Computed values

| formula | space group | system | functional | remark | result |
|---|---|---|---|---|---|
| α-AlAsO4 | - | lattice parameters set to AlPO4 values | LDA | doubtful | harmonic mean of the directional hole effective masses 3.862 m_e |
| Mo2SSe2Te | P3m1 | (0001)-plane biaxial strain: -0.75% | PBE+D3(BJ) | - | harmonic mean of the directional hole effective masses 1.090 m_e; elastic strain energy 1.710 meV atom⁻¹; average of the two in-plane principal stresses (tension taken as positive) -1.686 GPa |
| RuTiSr2O6 | P4/mmm | (001)-plane biaxial strain: +2.4% | PET-OMat-S (machine-learned potential) | - | elastic strain energy 13.35 meV atom⁻¹; average of the two in-plane principal stresses (tension taken as positive) 6.940 GPa |
| Na3Li3Bi2 | P3m1 | - | GGA-PBE | - | mass density 3.983 g/cm³; average nearest-neighbor distance 3.009 Å; lattice constant a 5.169 Å; unit-cell edge length c 9.149 Å; ⟨d⟩ from the Bi site to its 11 NNs 3.203 Å |
| Al3In2As3Sb2 | R3m | - | MACE-MPA-0 (machine-learned potential) | without LO-TO splitting | maximum zone-center phonon frequency (no LO-TO splitting) 334 cm⁻¹ |
| Al2YN3 | Cmc21 | - | GGA-PBEsol | - | electron effective mass 0.59 m_e |
| Si2GeSn | P-4m2 | (001)-plane biaxial strain: +0.75% | GFN1-xTB (tight binding) | - | volume per atom 25 Å^3/atom |
| TaBiCa2O6 | P21/c | at 4 gigapascals | GGA-PBE | - | volume per atom 14 Å^3/atom |